First-principles data

Within HSE06, Pd2BaS4 (#11) is found to have a calculated smallest valence-to-conduction band separation at the same k-point of 1.95 eV.

CuKH2 (#15) was studied in r²SCAN, where its ρ equals 2.75 g/cm^3, its E_hull (compound itself excluded from the hull) equals -31 meV atom⁻¹ and its cohesive energy per atom equals 2.55 eV atom⁻¹.

Within r²SCAN, Y2PSe (P4/mmm) is found to have a magnetic moment per atom of 0.00 Bohr magnetons per atom.

Within phonons alone in r²SCAN, at 300 K, Be2Pd2Y (#139) is found to have an electron λ_mfp (300 K, r2SCAN) of 8.6 nm.

Within isotropic Eliashberg theory in r²SCAN, Al8CdAg (#99) is found to have an isotropic Eliashberg T_c (r2SCAN) of 0.6 K.

Mg4GeS5 (I4) was studied in r²SCAN, where its enthalpy of formation equals -1.35 eV atom⁻¹.

ZnSb2 (#138) was studied in r²SCAN+rVV10, where its ρ equals 5.48 g/cm^3, its E_hull (compound itself excluded from the hull) equals 126 meV atom⁻¹, its cohesive energy per atom equals 2.35 eV atom⁻¹ and its density of states at the Fermi level equals 0.19 per eV per atom.

Within r²SCAN, YbLa2S4 (#122) (temperature: 300) is found to have a highest principal lattice thermal conductivity (LTC) at 300 K from an r2SCAN phonon BTE calculation of 1.31 W/(m K), a minimum principal component of κ_ph(300 K) from the BTE at the r²SCAN level of 1.29 W/(m K), a lattice thermal conductivity anisotropy ratio κ_max/κ_min at 300 K (BTE, r2SCAN) of 1.02, a mean κ_lat at 300 K with no phonon–isotope scattering (r2SCAN phonon BTE) of 1.31 W/(m K), a mean phonon Γ/ω (r2SCAN, 300 K) of 2.8 % and a proportion of the phonon thermal conductivity due to interband tunnelling at 300 K in r2SCAN of 15 %.

LuAgSe2 (#156) was studied in HSE06, where its calculated bandgap equals 2.52 eV.

Zn3Si2S3 (R3m) was studied in r²SCAN, of the electrons alone, where its optical index n equals 2.811 and its birefringence Δn equals 0.093.

MgTl2I2Cl2 (#139) was studied in r²SCAN+rVV10, where its magnetic moment per atom equals 0.00 Bohr magnetons per atom.

KNa2PO4 (P-1) was studied in r²SCAN+rVV10, where its magnetic moment per atom equals 0.00 Bohr magnetons per atom.

dolomite-type barium titanium borate was studied in r²SCAN+rVV10, where its enthalpy of formation equals -3.10 eV atom⁻¹.

Within r²SCAN, Rb4Ta3SbO12 (C2) is found to have a high-frequency relative permittivity of 3.34, a lowest zone-center optical phonon frequency of 46 cm-1, an ω_max(Γ) with LO–TO splitting of 883 cm-1 and a mean wavenumber of the polar vibrational modes of 113 cm-1.

Within r²SCAN+rVV10, BiLiSe2 (#227) (remark: without LO-TO splitting) is found to have a top zone-centre optical mode of 226 cm-1.

Within r²SCAN, InPtY (#189) is found to have a transport spin polarisation P_t (negative for minority spin) of 0.0 %, a minimum directional plasma frequency of 3.15 eV, a plasma frequency maximized over polarization directions of 5.01 eV, a ρ × λ of 15.4 10⁻¹⁶ Ω m², a resistivity times electron mean free path along the axis where the product is smallest of 9.4 10⁻¹⁶ Ω m² and a ρλ along the worst axis of 22.6 10⁻¹⁶ Ω m².

Al6Re (#63) was studied in r²SCAN+rVV10, where its plasma frequency maximized over polarization directions equals 3.59 eV and its ħω_p,max − ħω_p,min equals 1.13 eV.

CaPb2Po3 (P-3m1) was studied in HSE06 with spin-orbit coupling, where its HSE06 band gap including spin–orbit coupling equals 0.17 eV, its signed inversion gap at the HSE06 level (positive if normal, negative if inverted) equals -0.19 eV and its HSE06 topologically non-trivial gap equals 0.17 eV.

Within r²SCAN, Na5AsS4F2 (#38) is found to have a static ε_r of 6.8.

Within r²SCAN, ReTl2NCl4 (#99) is found to have a magnetic moment per atom of 0.00 Bohr magnetons per atom.

MgHSCl (#31) was studied in r²SCAN, where its magnetic moment per atom equals 0.00 Bohr magnetons per atom.

Within r²SCAN, TcRh2 (P-3m1) is found to have an enthalpy of formation of -0.09 eV atom⁻¹.

Within r²SCAN, ZnBaGe (#194) is found to have a flat-surface solar absorptance of 57 %, a LSPR quality factor −ε′/ε″ (λ = 633 nm) of 0.00, a reflectance at 633 nm of 47 % and a T_vis (daylight, 10 nm thick film) of 40 %.

Within r²SCAN, OsTc2Ta2Zr (#99) is found to have a ρ of 14.10 g/cm^3, an E_hull (compound itself excluded from the hull) of 36 meV atom⁻¹, a cohesive energy per atom of 7.60 eV atom⁻¹ and a density of states at the Fermi level of 0.22 per eV per atom.